crystal  case  theory  remark  result
HCOOH(ads) → CHOH(ads) + O(ads) on Ru(0001) with 1.3 nm⁻² of preadsorbed 2,4-dimethylpentadienyl  1.59 nm² cell, dmpd: 2,4-dimethylpentadienyl  harmonic transition-state theory on r2SCAN+rVV10//rev-vdW-DF2  the same calculation in rev-vdW-DF2 missed its lab check on clean surfaces' barriers; an adsorbed state may be short-lived  log10 of the backward rate constant in s⁻¹ (300 °C, per site at unit coverages) 2.0
the reaction SiH2I2* → SiH2I* + I* on Ni/Si-terminated NiSi(111) precovered with 2.6 PF3 per nm²  1.16 nm² cell  harmonic transition-state theory on optB88-vdW//rev-vdW-DF2  the same calculation in rev-vdW-DF2 missed its lab check on clean surfaces' barriers; the layer rearranges into a higher form than its reference, and a lower one may exist  log10 of the backward rate constant in s⁻¹ (300 °C, per site at unit coverages) -4.3
H2(ads) → 2 H(ads) on the Rh(211) surface with a preadsorbed hfac coverage of 2.2 nm⁻²  1.78 nm² cell, hfac: hexafluoroacetylacetonate  harmonic transition-state theory on rev-vdW-DF2  this method missed its lab check on clean surfaces' barriers; the layer rearranges into a lower form than its reference; the search may have missed a lower arrangement of the layer  log10 of the backward rate constant in s⁻¹ (300 °C, per site at unit coverages) 8.0
elementary step PF2* + * → PF* + F* on NiAl(100) with Al termination  -  harmonic transition-state theory on rev-vdW-DF2  this method missed its lab check on barriers; further bonds break past the saddle  log10 of the backward rate constant in s⁻¹ (300 °C, per site at unit coverages) 3.0
SiBr3N(CH3)2* → SiBr2N(CH3)2* + Br* on the Sc/Si-terminated ScSi(010) surface (lattice constants c < a < b)  -  harmonic transition-state theory on r2SCAN+rVV10//rev-vdW-DF2  the same calculation in rev-vdW-DF2 missed its lab check on barriers; it probably has a faster way to split; no saddle, as the path falls straight to the products; a reactant or product has no intact minimum; further bonds break past the saddle  log10 of the backward rate constant in s⁻¹ (300 °C, per site at unit coverages) -9.5
SiH4* → SiH3* + H* on Mo(110) precovered with 6.2 I/nm²  1.12 nm² surface supercell  harmonic transition-state theory on RPBE//rev-vdW-DF2  an adsorbed state may be short-lived; the saddle is mainly another motion than the bond's breaking  log10 of the backward rate constant in s⁻¹ (300 °C, per site at unit coverages) 3.1
the reaction NH3* + O* → NH2* + OH* on Si/Ti-terminated Ti5Si3(0001)  -  harmonic transition-state theory on optB88-vdW//rev-vdW-DF2  the same calculation in rev-vdW-DF2 missed its lab check on barriers; the program warned about an electronic state  log10 of the backward rate constant in s⁻¹ (300 °C, per site at unit coverages) 3.6
cyclo[C(CHCH3)CHCHCHCH]* → cyclo[C(CCH3)CHCHCHCH]* + H* on Co/Si-terminated CoSi2(110)  -  harmonic transition-state theory on rev-vdW-DF2  this method missed its lab check on barriers; the surface itself rearranges  log10 of the backward rate constant in s⁻¹ (300 °C, per site at unit coverages) 3.9
reaction Ir(EtCp)(cod)* + O* → Ir(cyclo[CH2CH2CHCHCH2CHCHCH])(EtCp)* + OH* on Ir(100)  cod: 1,5-cyclooctadiene  harmonic transition-state theory on rev-vdW-DF2  this method missed its lab check on barriers; an adsorbate's ring lies on the surface, and has nearly left its metal  log10 of the backward rate constant in s⁻¹ (300 °C, per site at unit coverages) -21.8
decomposition of CH3CCCCH2* to CH3CC* + CH2C* on AlCl-covered Al/Rh-terminated RhAl(110) at 4.9 AlCl/nm²  1.01 nm² surface supercell  harmonic transition-state theory on rev-vdW-DF2  this method missed its lab check on clean surfaces' barriers  log10 of the backward rate constant in s⁻¹ (300 °C, per site at unit coverages) 3.2
reaction Mo((CH3)3CNH2)((CH3)3CN)(NH)* → Mo((CH3)3CN)(NH)* + (CH3)3CNH2* on Mo/N-terminated β-Mo2N(001)  -  harmonic transition-state theory on rev-vdW-DF2  this method missed its lab check on barriers; the program warned about an electronic state  log10 of the backward rate constant in s⁻¹ (300 °C, per site at unit coverages) 3.7
reaction SiH2I2* → SiHI2* + H* on Ni-terminated δ-Ni2Si(100) (axes b < a < c) precovered with 2.9 CH2CHCH2 per nm²  1.05 nm² surface supercell  harmonic transition-state theory on r2SCAN+rVV10//rev-vdW-DF2  the same calculation in rev-vdW-DF2 missed its lab check on clean surfaces' barriers; the layer rearranges into a higher form than its reference, and a lower one may exist  log10 of the backward rate constant in s⁻¹ (300 °C, per site at unit coverages) 8.0; log10 of the reaction probability per collision from the gas (300 °C, if the layer doesn't block it) 0.0